MgZnSi₂O₆ (C2/c, no. 15) / MACE-MPA-0 (machine-learned potential) / bulk modulus B 93 GPa
Ag6AlIn5O12 (P-31m) / MACE-MPA-0 (machine-learned potential) / enthalpy of formation -1.32 eV per atom
B1 zinc oxide(001), 6.4 Å thick layer / PBE+D3(BJ) / VBM depth below vacuum 5.03 eV [experiment: ZnO (P63mc): ionisation energy = 7.82 eV (photothreshold)]
ordered AlAs₀.₅Sb₀.₅ (P3m1, no. 156) / r2SCAN / volume per atom 26.1 Å3/atom